| formula | space group | functional | bulk elastic modulus [GPa] |
|---|---|---|---|
| InGaB₂As₃Sb | P1 | MACE-MPA-0 (machine-learned potential) | 63 |